Calculated properties

monoclinic B4 Lu1 Y3 [Cm, monoclinic]; MS-B86bl; calculated VBM–CBM gap 0.00 eV